First-principles data

Formula, Symmetry, System, Method, Remark, Result
amorphous Al2O3 between W(110) electrodes, -, mean line of the regular W atoms inside the electrode in a stack, PBEsol ΔSCF on r2SCAN geometries, "one small model of the interface; the stack has a lower, rebuilt form", "core-level W 4f7/2 binding energy (from the Fermi level, calibrated to one measured line) 31.14 eV"
Bi/Ta(100) (single adatom), -, -, r2SCAN+rVV10, this method missed its lab check on metal adatoms, adsorption energy from the free atom (negative if bound) -5.061 eV
In-Zn-O in the amorphous phase (In:Zn at. ratio 1:5), -, "O atom (of a hydroxyl; neighbours Zn at 1.96 Å (which has 3 O), Zn at 2.02 Å (4 O), Zn at 2.04 Å (4 O); H at 1.026 Å; 1.03 Å from the defect) at an O vacancy holding two H (charge +2; as one H on metal and a hydroxyl; the missing O was bonded to 4 Zn; nearest metals Zn at 1.7 Å, Zn at 2.0 Å, Zn at 2.2 Å, Zn at 2.6 Å and In at 3.1 Å)", DFT (r2SCAN), "not checked against measurements; a learned potential made the glass; includes a lasting rearrangement of the glass; without the cell's charged background, about 0.2 eV higher per unit of positive charge; with the core hole its sign may differ", initial-state O 1s binding-energy shift (relative to its element's mean in the defect-free film) 0.52 eV; initial-state O 1s binding-energy shift (relative to the same atom without the defect) 0.87 eV
α-alumina, R-3c, "magnesium–carbon complex (Mg_Al–C_O), charge 0, spin 1/2, about C1 symmetry, nucleus: Al with 5 O at 1.85 to 1.98 Å and 1 C at 2.05 Å, 2.05 Å from the atom with the most spin", r2SCAN on HSE06 geometries, -, quadrupole coupling eQVzz/h of ²⁷Al -4.94 MHz; net spin on the atom (in its Voronoi cell) 0.030 electrons
the first intermediate in the aqueous cleavage of the Si-Si bond of Si(SiH3)2F-SiH3 (a cluster model of silicon) by F⁻ with NH4⁺, -, "3 further explicit waters, etchant at 1 mol/L, its parts already together, associative path; at this point: adduct", B3LYP-D4/C-PCM, -, Si-Si distance (bond to the leaving group) 2.342 Å
amorphous Ta2O5 with 4.7 OH per nm², -, "C atom (bonded to 3 H and N; one of 2 alike) of intact adsorbed SiMe3(NMe2), coverage 0.79 per nm²", PBEsol ΔSCF on r2SCAN+rVV10 geometries, "its lab check passed, but had no case like this; one small patch, and a learned potential made the glass; the surface is metastable, as it has a lower form; at best metastable, as a reacted form is lower", "core-level C 1s binding energy (from the vacuum level of the adsorbate-free surface, calibrated to one measured line) 289.72 eV"
In-Ga-O in the amorphous phase (In:Ga at. ratio 1:5), -, "O atom (bonded to 3 Ga; 2.71 Å from the defect) at interstitial H (charge -1; as H on metal; nearest metals Ga at 1.6 Å, In at 2.1 Å, Ga at 3.0 Å, Ga at 3.0 Å and Ga at 3.3 Å)", LAK on r2SCAN geometries, such values missed their lab check; a learned potential made the glass; usually not the lowest form at this charge, quadrupole coupling C_Q of ¹⁷O 5.40 MHz
Zn at the coincidence interface between Mo(110) and bilayer graphene, -, "one solute in every 1.12 nm², 16:22 surface cells coincident, 6.2° twist, graphene lattice strained by -0.1% and -2.6%", rev-vdW-DF2, "not checked against measurements; an idealized interface, with no sites tried inside the graphene", segregation energy from a substitutional site in bulk Mo (negative if bound) (most stable site) -0.97 eV